First-principles data

When a (0001)-oriented surface of paraelectric BaAl2O4 (Al termination above 3 O, from the bulk band edges) is calculated with HSE, the valence band maximum below the vacuum level is 7.08 eV.
When a (110)-oriented surface of chalcopyrite AgAlSe2 (Se termination above AgAl, from the bulk band edges) is calculated with r²SCAN, the valence band maximum below the vacuum level is 5.98 eV.